Calculated properties

titanium tantalum nitride (Ti5Ta3N4) (P4mm, no. 99), substitutional niobium on the titanium site (site 1 of 5), site fraction 1/20 by PBEsol → substitutional energy 0.26 eV
Pb5Sn2Se2Te5 (Cm), Ge substituting for Sn (next to 3 Se and 3 Te), 1 in 6 by optB88-vdW (remark: doubtful: it includes the strain energy of another functional's geometry) → substitutional energy 0.66 eV
Pb6SSe3Te2 (Pmm2, no. 25), substitutional gold on the lead site (site 1 of 6), site fraction 1/24 by HSE06 (remark: doubtful: it includes the strain energy of another functional's geometry) → substitutional energy 1.98 eV
intermetallic SrMg6Sn2 (P4/mmm, no. 123), substitutional bismuth on the tin site, site fraction 1/8 by HSE06 → substitutional energy -0.14 eV
intermetallic MoRu4Al3 (I4/mmm, no. 139), substitutional silver on the ruthenium site, site fraction 1/16 by SG4 (remark: doubtful) → substitutional energy 1.21 eV
Y3Ag2Al7 (C2/m), Cd substituting for Al (6-fold site), 1 in 21 by r2SCAN+SOC (remark: doubtful: it includes the strain energy of another functional's geometry) → substitutional energy 0.63 eV
In3Se4 (R-3m), Ti substituting for In (3-fold site), 1 in 12 by LDA (remark: doubtful: it includes the strain energy of another functional's geometry) → substitutional energy -1.08 eV
ditungsten trinitride (W2N3) (P63/mmc, no. 194), substitutional sulfur on the nitrogen site (3-fold site), site fraction 1/24 by SCAN+rVV10 (remark: doubtful: it includes the strain energy of another functional's geometry) → substitutional energy -1.62 eV
barium magnesium arsenide (Ba2MgAs2) (Cmc21, no. 36), substitutional cesium on the barium site (7-fold site), site fraction 1/12 by r2SCAN+rVV10 → substitutional energy 2.77 eV
zinc-blende AlP (F-43m), W substituting for Al, 1 in 27 by r2SCAN (remark: doubtful) → substitutional energy 3.84 eV
stannite Cu2CdSnTe4, substitutional tantalum on the cadmium site, site fraction 1/4 by PET-OMat-S+D3(BJ) (machine-learned potential) → substitutional energy 1.91 eV
hafnium germanide (Hf2Ge) (I4/mcm, no. 140), substitutional yttrium on the hafnium site, site fraction 1/16 by r2SCAN → substitutional energy 0.71 eV